Formula  Symmetry  Case  Theory  Remark  Result  experiment
Au3TaSeTe3  R3m  -  vdW-DF3-opt1  -  calculated bandgap energy 0.77 eV  -
InGaPSb  P3m1  -2% biaxial strain parallel to (0001)  r²SCAN  -  out-of-plane strain normal to (0001) 0.966 %  -
Ir-Ni compound Ir<sub>5</sub>Ni  P4/mmm  biaxially strained by +2% in the (110) plane, cell otherwise fixed  vdW-DF  -  density of states within about 0.2 eV of the Fermi energy 1.300 states/eV per atom; E(ε) − E(0) 21.39 meV/atom; average in-plane normal stress (+ tensile, − compressive) 11.22 GPa  -
Hf-Al compound HfAl<sub>5</sub>  Cmmm  [001] axis strained uniaxially by +1%  r²SCAN  without LO-TO splitting  highest optical phonon frequency at Γ 325 cm⁻¹  -
4H-ZnS  P6<sub>3</sub>mc  uniaxial ε_[0001] = +1.6%, ε<sub>⊥</sub> = 0  HSE06  -  calculated minimum direct band gap 3.319 eV  unstrained ZnS (4H, P63mc): band gap = 3.85 eV
Pd2Si  P-62m  -  HSE06  -  density of states within about 0.2 eV of the Fermi energy 0.163 states/eV per atom  -
Mo-Ru compound Mo<sub>3</sub>Ru  Immm  -  HSE06  -  average volume per atom 14.9 Å³ per atom  -
Sr<sub>3</sub>Ti<sub>2</sub>ZrO<sub>9</sub> (strontium titanium zirconium oxide)  P-3m1  -  r²SCAN  -  a-axis lattice constant 5.631 angstrom; c 6.919 angstrom; mass density 5.191 g/cm^3; mean nearest-neighbour (NN) spacing 2.123 angstrom; smallest first-neighbour distance of titanium 1.940 angstrom; longest Ti–neighbour distance in the first coordination sphere 1.973 angstrom  -
B<sub>2</sub>NP  Pmc2<sub>1</sub>  -3.6% biaxial strain parallel to (100)  HSE06  -  calculated bandgap energy 1.51 eV  -
Sc2RuIr  Cmmm  -  PBEsol  doubtful: it relaxed to a cell whose proportions differ from the given one's by over 8%  average volume per atom 16.0 Å³ per atom  -
CaIrB (calcium iridium boride)  P-6m2  -  r²SCAN  -  a-axis lattice constant 3.580 angstrom; c 4.530 angstrom; mass density 8.032 g/cm^3; mean nearest-neighbour (NN) spacing 2.400 angstrom  -
Hf<sub>2</sub>SnN (hafnium tin nitride)  R3m  -  HSE12s  -  density of states within about 0.2 eV of the Fermi energy 0.311 states/eV per atom; average Fermi velocity 7.493 10⁵ m/s  -
Sc-Au-Ag compound ScAuAg  I4mm  [110] axis strained uniaxially by -2%  PET-MAD-S 1.6 (machine-learned potential)  -  lowest optical phonon frequency at Γ (imaginary shown as negative) 103.8 cm⁻¹  -
Ba2Ag3P  Pmm2  -  PBEsol  -  bulk elastic modulus 48 GPa  -
NiNb2O6  C2/m  -  vdW-DF  -  magnetization M 0.22 μ_B/atom  -
TiSi<sub>2</sub>C<sub>3</sub>  I-4m2  -  PBEsol  doubtful  CBM effective mass 0.30 mₑ  -